First-principles data

Compound; Case; Method; Remark; Result
O_i near the a-HfO2/a-InGaZnO4 interface; amorphous InGaZnO4 layer, 1.4 Å away from interface 1, bonded to 1 oxygen when the charge is +2, and to 1 gallium and 3 zinc when it is -2; DFT-HSE06; "one site in one model; a metastable level; the glass itself may hold the carrier; the defect moves or rebonds away from this site; this method missed its lab check"; "transition level above valence band of amorphous InGaZnO4 (+1/0) 0.88 eV; transition level below conduction band of amorphous InGaZnO4 (+1/0) 1.75 eV; transition level above valence band of amorphous HfO2 (+1/0) 0.62 eV; transition level below conduction band of amorphous HfO2 (+1/0) 4.94 eV"
rutile TiO2 with 2 Al for Ti and 2 F for O in 8 formula units; lowest arrangement found, stress-free, space group Cm, the ideal rutile cell's axes a ≤ b; DFT-PBEsol; "the same calculation in r2SCAN+rVV10 missed its lab check; undoped rutile TiO2 comes out much too soft"; "soft-mode frequency along a 96 cm-1; soft-mode frequency along b 96 cm-1; soft-mode frequency along c 142 cm-1; soft-mode share of the ionic permittivity along a 0.24; soft-mode share of the ionic permittivity along b 0.24; soft-mode share of the ionic permittivity along c 0.51"